Calculated properties

1. PbY4Ti3O14 (R-3m): an optimally tuned hybrid (PBE-based) SR exact-exchange weight from optimal tuning 22.0 %, WF spread Ω for the orbital used to tune the hybrid 1.24 Å²
2. orthorhombic scandium molybdate: an optimally tuned hybrid (PBE-based) SR exact-exchange weight from optimal tuning 25.3 %, WF spread Ω for the orbital used to tune the hybrid 1.06 Å²
3. BaGeSi3O9 (#188): an optimally tuned hybrid (PBE-based) SR exact-exchange weight from optimal tuning 33.4 %, WF spread Ω for the orbital used to tune the hybrid 0.82 Å²
4. enargite-type copper thiophosphate: an optimally tuned hybrid (PBE-based) SR exact-exchange weight from optimal tuning 24.3 %, WF spread Ω for the orbital used to tune the hybrid 3.50 Å²
5. Pb4SCl6 (#8): an optimally tuned hybrid (PBE-based) SR exact-exchange weight from optimal tuning 23.1 %, WF spread Ω for the orbital used to tune the hybrid 2.95 Å²
6. CuCdVO4 (Cmcm): an optimally tuned hybrid (PBE-based) SR exact-exchange weight from optimal tuning 26.0 %, WF spread Ω for the orbital used to tune the hybrid 2.42 Å²
7. ZnTe (F-43m): an optimally tuned hybrid (PBE-based) SR exact-exchange weight from optimal tuning 31.2 %, WF spread Ω for the orbital used to tune the hybrid 3.53 Å²
8. RbLaS4 (#125): an optimally tuned hybrid (PBE-based) SR exact-exchange weight from optimal tuning 30.0 %, WF spread Ω for the orbital used to tune the hybrid 2.40 Å²